Calculated properties

Within r²SCAN+rVV10, Ti2Au5As2 (Cm) is found to have a formation enthalpy of -0.43 eV per atom.

Within r²SCAN+rVV10, tetragonal lanthanum gold sulfide LaAuS (I4₁/acd) is found to have a mean atomic volume of 23.1 A^3/atom.

Within DFT (r2SCAN), orthorhombic iron palladium selenide FePd₂Se₂ (Ibam) is found to have a largest atom-resolved magnetic moment of 2.75 Bohr magnetons, a magnetization of 0.00 T, a spin polarization ratio at the Fermi energy (absolute value) of 0.00 % and an energy advantage of parallel spin alignment over the best alternative arrangement of -85 meV per magnetic atom.

trigonal hafnium molybdenum arsenide Hf₃MoAs₆ (P-31m) was studied in r²SCAN+rVV10, where its mean atomic volume equals 22.3 A^3/atom.